Simulation summary

[r2SCAN] SrLiCu2 [R-3m] (remark: doubtful): density of states N(E) averaged over approximately E_F ± 0.2 eV = 0.339 states/eV per atom
[HSE12] In3NAsSb [P3m1], [1-100] axis strained uniaxially by -0.5%: density of states N(E) averaged over approximately E_F ± 0.2 eV = 0.127 states/eV per atom